At the HSE06 on r2SCAN geometries level, a Ga atom (bonded to 4 O; 2.32 Å from the defect) at an O vacancy (charge +2; the missing O was bonded to 1 In, 1 Ga and 1 Zn; nearest metals In at 2.2 Å, Ga at 2.3 Å, Zn at 2.4 Å, Zn at 3.2 Å and Zn at 3.3 Å) in amorphous phase of In-Ga-Zn-O with 1:1:2 cation stoichiometry (remark: such values missed their lab check; a learned potential made the glass) shows a ⁷¹Ga quadrupolar coupling constant C_Q of 39.6 MHz. According to DFT (r2SCAN), bulk diffusion of Al in fcc Rh (remark: this method missed its lab check) has an Al–V pair migration energy (Rh sites) of 1.70 eV. At the r2SCAN+rVV10 level, the reaction Si-O + NH3 → Si-NH2 + H-O of one molecule with one Si-O bond in amorphous SiO_x (x = 1.5) in a supercell of composition Si44O66 (at one 1.63 Å bond picked as typical, with the attacked Si bonded to 4 O, and the leaving O to 2 Si at an angle of 156° to the bond, in the product) (remark: the glass is a bond-switching model) shows a d(Si–O) between the attacked and leaving atoms of 3.43 Å, a Si–N distance (attacked atom to the molecule's N) of 1.72 Å, a separation of the migrating hydrogen from the molecule-derived nitrogen of 1.65 Å and a distance between the leaving O and the transferred H of 1.00 Å. According to RPBE ΔSCF on r2SCAN+rVV10 geometries, an S atom (bonded to Ti of the surface) of adsorbed atomic S on clean TiN(100) (coverage 0.86 per nm²) (remark: not checked against measurements; a bond of the surface opens) has a shift in S 2p3/2 core ionisation energy (binding energy plus adsorbate-free surface work function) relative to sulfur attached to 2 H in H2S gas of -7.59 eV. According to LAK with a full core hole on r2SCAN geometries, the mean spectrum of 8 random O atoms in amorphous indium zinc oxide with an atomic In:Zn ratio of 2:1 (defect-free, quenched sample 8, 1 eV broadening, energy scale calibrated to ZnO's measured peak) (remark: such values missed their lab check; a learned potential made the glass) has a X-ray absorption onset E_onset at the O K edge (0.25 Mb criterion) of 531.54 eV, a center of gravity of the O K-edge absorption from 528 to 548 eV of 538.31 eV, a X-ray absorption peak energy Ep (O K edge, 1st of 2 peaks) of 533.5 eV and an O K-edge absorption peak energy (2nd of 2 peaks) of 536.7 eV. According to r2SCAN+rVV10, a single In adatom on the Au(100) surface has a ΔE for adatom–surface atom exchange of 0.225 eV. At the DFT (r2SCAN) level, AlP (F-43m) with S on 3.12% of the P sites (7.6×10²⁰ cm⁻³) (periodic array of neutral dopants, at the undoped r2SCAN lattice) (remark: the same calculation in HSE06 missed its lab check) shows a spin-orbit correction to the optical effective mass m*_opt in a rigid-band model of the pristine host at equal electron density of 0.0 %. According to HSE06 on r2SCAN geometries, an O atom (bonded to 3 Ga; 2.78 Å from the defect) at an O vacancy (charge 0; the missing O was bonded to 1 In and 2 Ga; nearest metals Ga at 1.4 Å, In at 1.7 Å, Ga at 2.6 Å, Ga at 3.5 Å and Ga at 3.5 Å) in amorphous indium gallium oxide with an atomic In:Ga ratio of 1:5 (remark: such values missed their lab check; a learned potential made the glass; includes a lasting rearrangement of the glass) has a ¹⁷O QCC (C_Q) of 4.83 MHz. According to ωB97M-V//r2SCAN+rVV10, the reaction Hf(OiPr)2* + F* + iPrOH(g) → Hf(OiPr)3* + HF(g) at a top Hf atom (originally bonded to 6 F) on HfF4 (100) (1.52 nm² cell) (remark: not checked against measurements; a state may be metastable) has a reaction energy ΔE for taking up the ligand of 0.62 eV. At the PBEsol ΔSCF on r2SCAN+rVV10 geometries level, a surface Al atom (bonded to 3 N and F; 1.8 Å below the adsorbate-free surface's top heavy atom) beside intact adsorbed CO on AlN(0001) slab with three F adatoms per four first-layer Al atoms (coverage 1.00 per nm²) (remark: its lab check passed, but had no case like this; the slab has an unscreened polarization field; the slab's own field lowers the top's lines by roughly 0.55 eV against the substrate's; a bond of the surface opens) shows an Al 2p3/2 BE shift from the substrate signal of 0.99 eV. At the ωB97M-V/SMD//B3LYP-D4 level, the aqueous cleavage of the Si-N bond of Si(SiH3)2(NH2)-NHSiH3 (a cluster model of silicon-rich nitride) by water (helped by H3PO4) (3 further explicit waters, etchant at 1 mol/L, associative path) (remark: this method missed its lab check; in ωB97M-V/SMD it lies below a neighboring minimum, so is no barrier from that side) shows a fourth transition-state free energy with respect to infinitely separated reactants (hydrogen transfer, 25 °C) of -3.5 kJ mol⁻¹. According to B2GP-PLYP-D3(BJ)//ωB97X-D3(BJ), the gas-phase dissociative electron attachment e⁻ + Co(EtCp)F → CoF⁻ + EtCp (remark: not checked against measurements) has a thermodynamic threshold (T = 0 K) of 2.11 eV. At the ωB97M-V/SMD//B3LYP-D4 level, INT2 for cleavage of the Si-Si bond of the silicon model cluster SiF3-SiH2OH by HF2⁻ in aqueous solution (3 further explicit waters, etchant at 1 mol/L, associative path; at this point: adduct) shows a Si–Si(leaving group) Wiberg bond index of 0.75, an IAO-derived charge of the silicon center of 1.73 e and an intrinsic atomic orbital (IAO) charge of the departing silicon of 0.57 e. At the DFT (r2SCAN) level, In2O3 in the Ia-3 structure with 1.56% substitution of In by Mo (4.8×10²⁰ cm⁻³) (periodic array of neutral dopants, site beside 6 O, at the undoped r2SCAN lattice, site symmetry -3, no spin-orbit coupling) (remark: not checked against measurements; another form is close in energy, and other methods may prefer it; dopant states pin the Fermi level, so the carrier count is an estimate) shows a band velocity relative to the undoped band's (corrected for the array's band folding, conduction band, at the level that 0.5 electrons per dopant would reach) of 0.95, a spectral weight kept by the unfolded band (conduction band, at the level that 0.5 electrons per dopant would reach) of 93 %, a share of the band on Mo (conduction band, at the level that 0.5 electrons per dopant would reach) of 4.3 % and a share of the band on the replaced atom before doping (conduction band, at the level that 0.5 electrons per dopant would reach) of 1.0 %. At the LAK on r2SCAN geometries level, an O atom (bonded to 2 In and 2 Zn; 3.40 Å from the defect) at an O vacancy (charge 0; the missing O was bonded to 4 Zn; nearest metals Zn at 1.6 Å, Zn at 1.7 Å, Zn at 1.8 Å, Zn at 2.0 Å and Zn at 3.4 Å) in amorphous indium zinc oxide with an atomic In:Zn ratio of 1:5 (remark: such values missed their lab check; a learned potential made the glass) shows a ¹⁷O QCC (C_Q) of 1.80 MHz. At the DFT (LDA) level, Ca-substituted wurtzite ZnO (25% cation-site substitution) ((0001) film at +2% biaxial strain, one quasi-random Zn36Ca12O48 cell) (remark: not checked against measurements) shows a unit-cell parameter a of 3.390 Å and a c-axis lattice parameter of 5.008 Å.